DFT results

adsorbed SiCl4 on Cu(111) / rev-vdW-DF2 (remark: this method missed its lab check on binding energies) / harmonic ΔG_ads at 200 °C, 10 Pa: 0.79 eV / harmonic ΔG_ads at 300 °C, 10 Pa: 1.02 eV / harmonic ΔG_ads at 400 °C, 10 Pa: 1.24 eV
adsorbed BH3 on Ir(111) / optB88-vdW//rev-vdW-DF2 (remark: the same calculation in rev-vdW-DF2 missed its lab check on binding energies) / harmonic ΔG_ads at 200 °C, 10 Pa: -1.36 eV / harmonic ΔG_ads at 300 °C, 10 Pa: -1.11 eV / harmonic ΔG_ads at 400 °C, 10 Pa: -0.86 eV
Si2H6/Mo3Si(110) (Si-terminated) / RPBE//rev-vdW-DF2 (remark: the same calculation in rev-vdW-DF2 missed its lab check on binding energies; an adsorbate has partly split) / harmonic ΔG_ads at 200 °C, 10 Pa: 0.51 eV / harmonic ΔG_ads at 300 °C, 10 Pa: 0.79 eV / harmonic ΔG_ads at 400 °C, 10 Pa: 1.06 eV
N2 on the Si-terminated (111) surface of C54-phase TiSi2 / rev-vdW-DF2 (remark: this method missed its lab check on binding energies) / harmonic ΔG_ads at 200 °C, 10 Pa: 0.76 eV / harmonic ΔG_ads at 300 °C, 10 Pa: 0.98 eV / harmonic ΔG_ads at 400 °C, 10 Pa: 1.20 eV
C(CHCH2)CHCHCHCHCH ring adsorbed on Mo(321) / r2SCAN+rVV10//rev-vdW-DF2 (remark: the same calculation in rev-vdW-DF2 missed its lab check on binding energies) / harmonic ΔG_ads at 200 °C, 10 Pa: -3.03 eV / harmonic ΔG_ads at 300 °C, 10 Pa: -2.71 eV / harmonic ΔG_ads at 400 °C, 10 Pa: -2.39 eV
SiH3CH3 on the mixed nickel/silicon-terminated NiSi (111) surface / rev-vdW-DF2 (remark: this method missed its lab check on binding energies) / harmonic ΔG_ads at 200 °C, 10 Pa: 0.66 eV / harmonic ΔG_ads at 300 °C, 10 Pa: 0.87 eV / harmonic ΔG_ads at 400 °C, 10 Pa: 1.07 eV
cyclo[CH2CH2CH2CH2CH2] adsorbed on Si-terminated NiSi2(111) / r2SCAN+rVV10//rev-vdW-DF2 (remark: the same calculation in rev-vdW-DF2 missed its lab check on binding energies) / harmonic ΔG_ads at 200 °C, 10 Pa: 0.74 eV / harmonic ΔG_ads at 300 °C, 10 Pa: 0.97 eV / harmonic ΔG_ads at 400 °C, 10 Pa: 1.20 eV
SiH3F on the Ru/Si-terminated CsCl-type RuSi(110) surface / RPBE//rev-vdW-DF2 (remark: the same calculation in rev-vdW-DF2 missed its lab check on binding energies; some starts fell apart, so it may be short-lived) / harmonic ΔG_ads at 200 °C, 10 Pa: 0.18 eV / harmonic ΔG_ads at 300 °C, 10 Pa: 0.42 eV / harmonic ΔG_ads at 400 °C, 10 Pa: 0.67 eV
cyclo[C(C(CH3)2)CHCHC(CH2)CHCH](ads) on Ru(0001) / r2SCAN+rVV10//rev-vdW-DF2 (remark: the same calculation in rev-vdW-DF2 missed its lab check on binding energies) / harmonic ΔG_ads at 200 °C, 10 Pa: -3.60 eV / harmonic ΔG_ads at 300 °C, 10 Pa: -3.27 eV / harmonic ΔG_ads at 400 °C, 10 Pa: -2.94 eV
CH2CHOH adsorbed on Pt(111) / rev-vdW-DF2 (remark: this method missed its lab check on binding energies) / harmonic ΔG_ads at 200 °C, 10 Pa: -0.19 eV / harmonic ΔG_ads at 300 °C, 10 Pa: 0.07 eV / harmonic ΔG_ads at 400 °C, 10 Pa: 0.34 eV
adsorbed CH3CCH on Ni(111) / optB88-vdW//rev-vdW-DF2 (remark: the same calculation in rev-vdW-DF2 missed its lab check on binding energies) / harmonic ΔG_ads at 200 °C, 10 Pa: -1.28 eV / harmonic ΔG_ads at 300 °C, 10 Pa: -1.02 eV / harmonic ΔG_ads at 400 °C, 10 Pa: -0.76 eV
Al(CH3CH(CH2)CH3)Cl2 adsorbed on Al-terminated Al3Ta(110) / RPBE//rev-vdW-DF2 (remark: the same calculation in rev-vdW-DF2 missed its lab check on binding energies) / harmonic ΔG_ads at 200 °C, 10 Pa: 0.45 eV / harmonic ΔG_ads at 300 °C, 10 Pa: 0.73 eV / harmonic ΔG_ads at 400 °C, 10 Pa: 1.01 eV
CH3NCNCH3/CoSi2(111) (Si-terminated) / RPBE//rev-vdW-DF2 (remark: the same calculation in rev-vdW-DF2 missed its lab check on binding energies) / harmonic ΔG_ads at 200 °C, 10 Pa: 0.17 eV / harmonic ΔG_ads at 300 °C, 10 Pa: 0.47 eV / harmonic ΔG_ads at 400 °C, 10 Pa: 0.76 eV
H2O–MoSi2(110) adsorption system (tetragonal substrate, molybdenum/silicon surface termination) / r2SCAN+rVV10//rev-vdW-DF2 (remark: the same calculation in rev-vdW-DF2 missed its lab check on binding energies) / harmonic ΔG_ads at 200 °C, 10 Pa: 0.27 eV / harmonic ΔG_ads at 300 °C, 10 Pa: 0.48 eV / harmonic ΔG_ads at 400 °C, 10 Pa: 0.69 eV
CH3Cl adsorbed on the Si-terminated (112) surface of tetragonal WSi2 / optB88-vdW//rev-vdW-DF2 (remark: the same calculation in rev-vdW-DF2 missed its lab check on binding energies) / harmonic ΔG_ads at 200 °C, 10 Pa: 0.62 eV / harmonic ΔG_ads at 300 °C, 10 Pa: 0.82 eV / harmonic ΔG_ads at 400 °C, 10 Pa: 1.02 eV
HBr adsorbed on Si-terminated TiSi(210) (axes b < c < a) / rev-vdW-DF2 (remark: this method missed its lab check on binding energies) / harmonic ΔG_ads at 200 °C, 10 Pa: 0.52 eV / harmonic ΔG_ads at 300 °C, 10 Pa: 0.73 eV / harmonic ΔG_ads at 400 °C, 10 Pa: 0.94 eV
AlH(CH3)2 on the mixed aluminum/scandium-terminated Al3Sc (111) surface / RPBE//rev-vdW-DF2 (remark: the same calculation in rev-vdW-DF2 missed its lab check on binding energies; some starts fell apart, so it may be short-lived) / harmonic ΔG_ads at 200 °C, 10 Pa: 0.43 eV / harmonic ΔG_ads at 300 °C, 10 Pa: 0.69 eV / harmonic ΔG_ads at 400 °C, 10 Pa: 0.96 eV
Al(Me-amd)(CH3)2 surface species on Al/Ni-terminated NiAl(110), Me-amd: N,N'-dimethylacetamidinate / optB88-vdW//rev-vdW-DF2 (remark: the same calculation in rev-vdW-DF2 missed its lab check on binding energies) / harmonic ΔG_ads at 200 °C, 10 Pa: 0.23 eV / harmonic ΔG_ads at 300 °C, 10 Pa: 0.57 eV / harmonic ΔG_ads at 400 °C, 10 Pa: 0.91 eV
cyclo-C(CCH2)CHCHCHCH_ads at the Al/Ir-terminated IrAl(110) surface / RPBE//rev-vdW-DF2 (remark: the same calculation in rev-vdW-DF2 missed its lab check on binding energies) / harmonic ΔG_ads at 200 °C, 10 Pa: 0.27 eV / harmonic ΔG_ads at 300 °C, 10 Pa: 0.59 eV / harmonic ΔG_ads at 400 °C, 10 Pa: 0.91 eV
NbCl4/NbSi2(10-12) (Si-terminated) / rev-vdW-DF2 (remark: this method missed its lab check on binding energies) / harmonic ΔG_ads at 200 °C, 10 Pa: -1.43 eV / harmonic ΔG_ads at 300 °C, 10 Pa: -1.13 eV / harmonic ΔG_ads at 400 °C, 10 Pa: -0.84 eV
Co(CO)3(NO) on the mixed aluminum/cobalt-terminated CoAl (110) surface / rev-vdW-DF2 (remark: this method missed its lab check on binding energies; some starts fell apart, so it may be short-lived) / harmonic ΔG_ads at 200 °C, 10 Pa: -1.45 eV / harmonic ΔG_ads at 300 °C, 10 Pa: -1.15 eV / harmonic ΔG_ads at 400 °C, 10 Pa: -0.86 eV
SiBr3CH3/TaSi2(10-12) (Si-terminated) / r2SCAN+rVV10//rev-vdW-DF2 (remark: the same calculation in rev-vdW-DF2 missed its lab check on binding energies) / harmonic ΔG_ads at 200 °C, 10 Pa: 0.77 eV / harmonic ΔG_ads at 300 °C, 10 Pa: 1.03 eV / harmonic ΔG_ads at 400 °C, 10 Pa: 1.28 eV
N2 adsorbed on Si-terminated IrSi(011) (axes b < a < c) / rev-vdW-DF2 (remark: this method missed its lab check on binding energies) / harmonic ΔG_ads at 200 °C, 10 Pa: 0.75 eV / harmonic ΔG_ads at 300 °C, 10 Pa: 0.92 eV / harmonic ΔG_ads at 400 °C, 10 Pa: 1.09 eV
AlClF2 adsorbed on Al/Rh-terminated RhAl(110) / optB88-vdW//rev-vdW-DF2 (remark: the same calculation in rev-vdW-DF2 missed its lab check on binding energies; some starts fell apart, so it may be short-lived) / harmonic ΔG_ads at 200 °C, 10 Pa: -0.74 eV / harmonic ΔG_ads at 300 °C, 10 Pa: -0.48 eV / harmonic ΔG_ads at 400 °C, 10 Pa: -0.22 eV
Zn_ad on Rh(111) / rev-vdW-DF2 (remark: this method missed its lab check on binding energies) / harmonic ΔG_ads at 200 °C, 10 Pa: -0.72 eV / harmonic ΔG_ads at 300 °C, 10 Pa: -0.52 eV / harmonic ΔG_ads at 400 °C, 10 Pa: -0.32 eV
adsorbed HF on Co(0001) / r2SCAN+rVV10//rev-vdW-DF2 (remark: the same calculation in rev-vdW-DF2 missed its lab check on binding energies) / harmonic ΔG_ads at 200 °C, 10 Pa: 0.68 eV / harmonic ΔG_ads at 300 °C, 10 Pa: 0.85 eV / harmonic ΔG_ads at 400 °C, 10 Pa: 1.03 eV
Al(dmap)(CH3)2 adsorbed on Al-terminated θ-CuAl2(001), dmap: 1-dimethylamino-2-propoxide / r2SCAN+rVV10//rev-vdW-DF2 (remark: the same calculation in rev-vdW-DF2 missed its lab check on binding energies) / harmonic ΔG_ads at 200 °C, 10 Pa: -0.32 eV / harmonic ΔG_ads at 300 °C, 10 Pa: -0.02 eV / harmonic ΔG_ads at 400 °C, 10 Pa: 0.27 eV
CH2CO adsorption on Si-terminated MnP-type RhSi(011), axes ordered b < a < c / rev-vdW-DF2 (remark: this method missed its lab check on binding energies) / harmonic ΔG_ads at 200 °C, 10 Pa: -0.29 eV / harmonic ΔG_ads at 300 °C, 10 Pa: -0.01 eV / harmonic ΔG_ads at 400 °C, 10 Pa: 0.28 eV
SiH2I2 on Ni-terminated δ-Ni2Si(100), axes b < a < c / rev-vdW-DF2 (remark: this method missed its lab check on binding energies; an adsorbate has partly split; some starts fell apart, so it may be short-lived) / harmonic ΔG_ads at 200 °C, 10 Pa: -1.29 eV / harmonic ΔG_ads at 300 °C, 10 Pa: -1.02 eV / harmonic ΔG_ads at 400 °C, 10 Pa: -0.74 eV